Computed values

CdRb₂F₂Cl₂, slab cut parallel to the (100) plane, around 9 Å in thickness, indices relative to the ordered structure's axes, outermost Cd exchanged for Cu / r2SCAN / electron affinity: 5.0 eV
Cs4ZnAs2 (space group R-3m), (11-20) surface, 6.2 Å film / HISS+SOC / electron affinity: 1.0 eV
In₃SbS₆ (space group No. 11), (010)-oriented surface, thickness t = 5.8 Å / r2SCAN / electron affinity: 4.8 eV
FeCuCa₂O₃Se (space group No. 129), (100)-oriented surface, thickness t = 9.5 Å / HSE06 (remark: doubtful) / electron affinity: 3.0 eV